Simulation summary

rutile TiO2 with 2 Al for Ti and 1 O vacancy in 12 formula units, lowest arrangement found, stress-free, space group Pm, the ideal rutile cell's axes a ≤ b | DFT-PBEsol (remark: not checked against measurements; the cell is polar, so this may be a frozen ferroelectric's response; undoped rutile TiO2 comes out much too soft; includes local shifts around the defects) | ionic polarization from formal charges 8.4 μC/cm²
interstitial O in amorphous In-Zn oxide (In:Zn = 1:5), mean over sites, Fermi level at the conduction band minimum, against ½O2 | DFT (r2SCAN) (remark: a learned potential made the glass; not checked against measurements, and a related check on crystals missed) | formation energy (charge 0) 0.63 eV | formation energy (charge -2) -0.45 eV